1. Cs2TeO3 (No. 157): r²SCANh calculated band gap 4.4 eV
2. NiCa8 (No. 187): r2SCAN calculated band gap 0.0 eV